First-principles data

r2SCAN meta-GGA run on CuAg5As2S8 (space group C2) finished: mean separation ⟨d⟩ between copper and its 4 closest neighbors = 2.293 Å, mean separation ⟨d⟩ between silver and its 4 closest neighbors = 2.547 Å
r2SCAN meta-GGA run on CuNiV2O7 (space group Cc) finished: mean separation ⟨d⟩ between copper and its 4 closest neighbors = 1.938 Å, mean separation ⟨d⟩ between nickel and its 4 closest neighbors = 1.975 Å
rev-vdW-DF2 run on Cu2BiF8 (space group C2/m) finished: mean separation ⟨d⟩ between copper and its 4 closest neighbors = 1.906 Å
HSE06 hybrid DFT run on Rb4CuAu3O8 (space group Cm) finished: mean separation ⟨d⟩ between copper and its 4 closest neighbors = 1.828 Å, mean separation ⟨d⟩ between gold and its 4 closest neighbors = 1.995 Å
HSE06 hybrid DFT run on CuAg3Zn2Si2S8 (space group C2) finished: mean separation ⟨d⟩ between copper and its 4 closest neighbors = 2.371 Å, mean separation ⟨d⟩ between silver and its 4 closest neighbors = 2.561 Å